{"compound": "Zn₄S₃Te", "space_group": "P3m1", "method": "PET-OMAD-S (machine-learned potential)", "bulk modulus K [GPa]": 67}
{"compound": "Ba₂SiSe₅", "space_group": "Cm", "method": "r2SCAN meta-GGA", "bulk modulus K [GPa]": 29}
{"compound": "Ca₄AsTe₂Cl", "space_group": "I4/mmm", "method": "GGA-PBEsol", "bulk modulus K [GPa]": 38}
{"compound": "MgY₃O", "space_group": "Pmmm", "method": "GGA-PBEsol", "bulk modulus K [GPa]": 62}
{"compound": "Sc₃Rh₂Zn", "space_group": "P4/mmm", "method": "MACE-MPA-0 (machine-learned potential)", "bulk modulus K [GPa]": 97}
{"compound": "InS", "space_group": "Pnnm", "method": "PET-OMAD-S (machine-learned potential)", "bulk modulus K [GPa]": 32}
{"compound": "In₂GaNSb₂", "space_group": "P3m1", "method": "GGA-PBEsol", "bulk modulus K [GPa]": 56}
{"compound": "ScPt₅S", "space_group": "P4/mmm", "method": "GGA-PBEsol", "bulk modulus K [GPa]": 205}
{"compound": "Mn₂InGa", "space_group": "P4/mmm", "method": "HSE06 hybrid DFT", "bulk modulus K [GPa]": 67}
{"compound": "CaInAlSe₄", "space_group": "I4̄", "method": "GGA-PBEsol", "bulk modulus K [GPa]": 22}
{"compound": "Sc₂AlSi₂", "space_group": "Immm", "method": "GGA-PBEsol", "bulk modulus K [GPa]": 106}
{"compound": "NiAl₅", "space_group": "I4/mcm", "method": "GGA-PBEsol", "bulk modulus K [GPa]": 102}
{"compound": "Sr2N2H", "space_group": "C2/c", "method": "PET-OMat-S (machine-learned potential)", "bulk modulus K [GPa]": 42}
{"compound": "In4HfO8", "space_group": "C2/m", "method": "HSE06 hybrid DFT", "bulk modulus K [GPa]": 133}
{"compound": "KNa4CuO2Se", "space_group": "P4/mmm", "method": "N12", "bulk modulus K [GPa]": 36}
{"compound": "V₄GaGe", "space_group": "P4/mmm", "method": "GGA-PBEsol", "bulk modulus K [GPa]": 183}
{"compound": "Ca₂IrCuN₂", "space_group": "Pmmm", "method": "PET-OMat-S (machine-learned potential)", "bulk modulus K [GPa]": 104}
{"compound": "LaRuIrB₂", "space_group": "I4̄m2", "method": "PET-OMat-S (machine-learned potential)", "bulk modulus K [GPa]": 126}
{"compound": "CuInSSe", "space_group": "Cc", "method": "PET-OMAD-S (machine-learned potential)", "bulk modulus K [GPa]": 65}
{"compound": "Ta₂Nb₃TiC₆", "space_group": "P3m1", "method": "MACE-MPA-0 (machine-learned potential)", "bulk modulus K [GPa]": 332}
{"compound": "Sr2H2BrI", "space_group": "P4mm", "method": "PET-MAD-S 1.6+D3(BJ) (machine-learned potential)", "bulk modulus K [GPa]": 30}
{"compound": "In₃As₂Sb", "space_group": "I4̄m2", "method": "GGA-PBEsol", "bulk modulus K [GPa]": 51}
{"compound": "SiO2", "space_group": "C2221", "method": "PET-OMAD-S (machine-learned potential)", "bulk modulus K [GPa]": 18, "observed": "SiO2 (amorphous): bulk modulus 37.8 GPa (298 K)"}
{"compound": "HfNbGe₂", "space_group": "Imm2", "method": "GGA-PBEsol", "bulk modulus K [GPa]": 132}
{"compound": "Co₂SbAsTe₂", "space_group": "P2₁", "method": "PET-MAD-S 1.6 (machine-learned potential)", "bulk modulus K [GPa]": 105}
{"compound": "Ta₃C₂", "space_group": "R3̄c", "method": "GGA-PBEsol", "bulk modulus K [GPa]": 299}
{"compound": "Sc4PAsSb2", "space_group": "P2/m", "method": "GGA-PBEsol", "bulk modulus K [GPa]": 84}
{"compound": "Hf₂Pt₃Al", "space_group": "R3̄m", "method": "GGA-PBEsol", "bulk modulus K [GPa]": 213}
{"compound": "Ba₂La₂O₂Se₃", "space_group": "C2/m", "method": "SevenNet-0 (machine-learned potential)", "bulk modulus K [GPa]": 34}
{"compound": "Li₂InGaO₄", "space_group": "I4̄", "method": "GGA-PBEsol", "bulk modulus K [GPa]": 82}
{"compound": "HfRuRhIn", "space_group": "F4̄3m", "method": "GGA-PBEsol", "bulk modulus K [GPa]": 203}
{"compound": "NbMoGe4", "space_group": "C2/m", "method": "PET-OMat-S (machine-learned potential)", "bulk modulus K [GPa]": 140}